First-principles data

formula & symmetry & system & method & GGA-PBEsol bandgap E$_{g}$ [eV] \\
\hline
ZnTi$_{2}$N & P6$_{3}$/mmc, hexagonal & compare: structure & DFT-PBEsol & 0.00 \\